Simulation summary

Li4Fe4PAs3 in Amm2 by MS2 (remark: doubtful: the result may owe much to the strain of another method's geometry) → N(E) within ~0.4 eV of EF 0.301 states/eV per atom, spin polarization near the Fermi level 1.31 %, maximum local spin moment 0.814 μ_B